## Sb in P6/mmm, hexagonal
r²SCAN results
bulk modulus: 61 GPa
measured: Sb (trigonal, R-3m): bulk modulus 42 GPa

## CsCl-type ScCu
PBE results
bulk modulus: 88 GPa